Simulation summary

Calculations on CsPrHgSe₃ (space group Cmcm) with r2SCAN+rVV10 yield a mass per unit volume of 6.06 g/cm^3 and a signed distance to the hull of all other phases (positive above) of -14 meV/atom. Experiment gives CsPrHgSe3 (Cmcm) a density of 6.153 g/cm³ (orthorhombic, 153 K, calculated from X-ray cell).

With r2SCAN meta-GGA, we obtain for LiCuO₂ (space group C2/m) a mass per unit volume of 4.58 g/cm^3, a signed distance to the hull of all other phases (positive above) of 26 meV/atom and an E_coh per atom of 4.04 eV/atom.

With r2SCAN+rVV10, we obtain for NaGaP (space group C2/m) a mass per unit volume of 3.15 g/cm^3, a signed distance to the hull of all other phases (positive above) of 54 meV/atom and an E_coh per atom of 3.01 eV/atom.

With r2SCAN meta-GGA, we obtain for chalcopyrite BeSiAs₂ a mass per unit volume of 4.10 g/cm^3 and a signed distance to the hull of all other phases (positive above) of -118 meV/atom.

Calculations on Pb₂ZrSe₄ (space group Pbam) with r2SCAN+rVV10 yield a mass per unit volume of 6.96 g/cm^3, a signed distance to the hull of all other phases (positive above) of 41 meV/atom and an E_coh per atom of 4.30 eV/atom.

With r2SCAN meta-GGA, we obtain for Ti3SnC2 MAX phase (space group P63/mmc) a mass per unit volume of 5.97 g/cm^3, a signed distance to the hull of all other phases (positive above) of -16 meV/atom, an E_coh per atom of 6.30 eV/atom and a density of states at the Fermi energy of 0.33 per eV per atom. In the lab, it shows a density of 5.95 g/cm³ (theoretical density from lattice parameters).

With r2SCAN meta-GGA, we obtain for Sr₁₅Ge₁₆IrO₄₈ (space group I4̄2m) a mass per unit volume of 6.49 g/cm^3, a signed distance to the hull of all other phases (positive above) of 146 meV/atom and an E_coh per atom of 5.21 eV/atom.

With r2SCAN meta-GGA, we obtain for Nd₃BiO₆ (space group Ia3̄) a mass per unit volume of 7.11 g/cm^3.

Calculations on MgH₂ (space group Pbca) with r2SCAN+rVV10 yield a mass per unit volume of 1.64 g/cm^3, a signed distance to the hull of all other phases (positive above) of 42 meV/atom and an E_coh per atom of 2.40 eV/atom. Experimentally, MgH2 (P42/mnm) has a cohesive energy of 2.27 eV per atom. Experimentally, MgH2 (β, rutile type, P42/mnm) has a density of 1.42 g/cm³ (calculated from unit cell).

With r2SCAN+rVV10, we obtain for half-Heusler LiMgBi (space group F4̄3m) a mass per unit volume of 5.19 g/cm^3, a signed distance to the hull of all other phases (positive above) of -78 meV/atom and an E_coh per atom of 2.52 eV/atom.

Calculations on CaCu₆Ga₆ (space group Immm) with r2SCAN meta-GGA yield a mass per unit volume of 7.46 g/cm^3, a signed distance to the hull of all other phases (positive above) of -4 meV/atom, an E_coh per atom of 3.51 eV/atom and a density of states at the Fermi energy of 0.29 per eV per atom.

Calculations on PdAg₂ (space group C2/m) with r2SCAN meta-GGA yield a mass per unit volume of 10.89 g/cm^3, a signed distance to the hull of all other phases (positive above) of 7 meV/atom, an E_coh per atom of 3.35 eV/atom and a density of states at the Fermi energy of 0.29 per eV per atom.